Computed values

Calculations on Hf-site Ti complexed with Hf-site Al in HfZrO4 [Pc, monoclinic] (polar orthorhombic phase, Hf and Zr in alternate (001) planes, charge 0, spin 1/2, about C1 symmetry, nucleus: Zr with 7 O at 2.01 to 2.28 Å, 2.25 Å from the atom with the most spin) with PBEsol on HSE06 geometries (remark: a lower, rearranged state exists) yield a quadrupole coupling eQVzz/h of ⁹¹Zr of -33.4 MHz and a net spin on the atom (in its Voronoi cell) of -0.006 electrons.
With HSE06, we obtain for the O self-interstitial complexed with Zr-site Ge in monoclinic ZrO2 (charge +1, spin 1/2, about C1 symmetry, nucleus: Zr with 8 O at 2.07 to 2.83 Å, 2.21 Å from the atom with the most spin) a quadrupole coupling eQVzz/h of ⁹¹Zr of 28.7 MHz, a field-gradient asymmetry η of 0.76, a net spin on the atom (in its Voronoi cell) of -0.001 electrons and a net d spin on the atom (in its PAW sphere) of -0.002 electrons.